Calculated properties

## single adsorbed Cu atom on Cu(100) surface-alloyed with W to 25% of the top layer
transition-state theory on PBEsol results
remark: not checked against measurements; a lower route may have been missed; the added element's arrangement is assumed; the prefactor is assumed, and may be tenfold off
surface exchange rate per path for the adatom at 25 °C: 19000 s⁻¹
surface exchange rate per path for the adatom at 100 °C: 900000 s⁻¹
surface exchange rate per path for the adatom at 250 °C: 7.1e+07 s⁻¹
surface exchange rate per path for the adatom at 400 °C: 8e+08 s⁻¹

## a single Ru adatom on W(110) with Si in a quarter of its top layer
transition-state theory on PBEsol with r²SCAN+rVV10's prefactor results
remark: not checked against measurements; the added element's arrangement is assumed; the prefactor is assumed, and may be tenfold off
surface exchange rate per path for the adatom at 25 °C: 2300 s⁻¹
surface exchange rate per path for the adatom at 100 °C: 160000 s⁻¹
surface exchange rate per path for the adatom at 250 °C: 1.9e+07 s⁻¹
surface exchange rate per path for the adatom at 400 °C: 2.8e+08 s⁻¹

## single adsorbed Mo atom on Mo(110) surface-alloyed with Pb to 25% of the top layer
transition-state theory on RPBE with r²SCAN+rVV10's prefactor results
remark: not checked against measurements; the adatom is metastable, as it's lower once it enters or rearranges the surface; the added element's arrangement is assumed; the prefactor is assumed, and may be tenfold off
surface exchange rate per path for the adatom at 25 °C: 6.6e-12 s⁻¹
surface exchange rate per path for the adatom at 100 °C: 4.3e-07 s⁻¹
surface exchange rate per path for the adatom at 250 °C: 0.13 s⁻¹
surface exchange rate per path for the adatom at 400 °C: 140 s⁻¹

## single Ru adatom on Pd-substituted Ta(110) (Pd in 1/4 of the top layer)
transition-state theory on RPBE with r²SCAN+rVV10's prefactor results
remark: not checked against measurements; the added element's arrangement is assumed; the prefactor is assumed, and may be tenfold off
surface exchange rate per path for the adatom at 25 °C: 1.9e-05 s⁻¹
surface exchange rate per path for the adatom at 100 °C: 0.051 s⁻¹
surface exchange rate per path for the adatom at 250 °C: 420 s⁻¹
surface exchange rate per path for the adatom at 400 °C: 63000 s⁻¹